First-principles data

tetragonal Ba2AgTe4 (space group P-4m2) by r²SCAN+rVV10 => C11 69.0 GPa, C12 36.0 GPa, C13 31.7 GPa, C33 41.5 GPa, C44 21.0 GPa, C66 30.5 GPa
trigonal YCu2ScO4 (space group P-3m1) by DFT-r2SCAN => electron effective mass m* 1.10 mₑ